Computed values

Pb2Hg2SSe3 (R3m) was studied in DFT-HSE06, where its volume equals 33.1 Å³/atom.